DFT results

DFT (r2SCAN) gives rhombohedral SrPH (R3m) a cell length a of 4.659 Å, a c lattice constant of 10.03 Å, a mass density of 3.160 g/cc and an avg. NN distance rNN of 1.857 Å.